Simulation summary

With PBEsol+DMFT, we obtain for Sc5RhNi4 (space group P4/mmm, no. 123) a largest lasting magnetic moment of any d shell in the paramagnetic regime of 0.072 μB, an instantaneous d-shell moment (maximum over sites) of 1.183 μB and a QP mass enhancement of 1.141. Calculations on Co6PtGe4 (space group P3m1, no. 156) with PBEsol+DMFT yield a largest lasting magnetic moment of any d shell in the paramagnetic regime of 0.924 μB, an instantaneous d-shell moment (maximum over sites) of 1.629 μB and a QP mass enhancement of 1.824. Calculations on NiTiPt (space group Imma, no. 74) (at 4.5 GPa) with PBEsol+DMFT yield a largest lasting magnetic moment of any d shell in the paramagnetic regime of 0.082 μB, an instantaneous d-shell moment (maximum over sites) of 1.590 μB and a QP mass enhancement of 1.181. Calculations on Mo15Ru (space group Pm-3m, no. 221) with PBEsol+DMFT yield a largest lasting magnetic moment of any d shell in the paramagnetic regime of 0.173 μB, an instantaneous d-shell moment (maximum over sites) of 1.759 μB and a QP mass enhancement of 1.128.